First-principles data

WTe2, nanosheet, uniaxially strained in-plane by +1.6%, normal to a shortest lattice vector by HSE06@PBE => ionization potential (IP) 4.79 eV
Bi2SeTe2, nanosheet by DFT-LDA (remark: doubtful) => ionization potential (IP) 5.93 eV
ordered W0.5Mo0.5S2, nanosheet by HSE06@PBE => ionization potential (IP) 5.99 eV
GeSe, sheet by GGA-PBE => ionization potential (IP) 4.89 eV
MoO2, sheet, +1% biaxial strain in its plane by r²SCAN => ionization potential (IP) 6.80 eV
ordered AlTe0.5Se0.25S0.25, nanosheet by GGA-PBEsol (remark: doubtful) => ionization potential (IP) 5.02 eV
ordered Hg0.5Cd0.5Cl2, nanosheet by r²SCAN => ionization potential (IP) 8.00 eV
Si3H, nanosheet, biaxial in-plane strain ε = +1% by r²SCAN => ionization potential (IP) 4.86 eV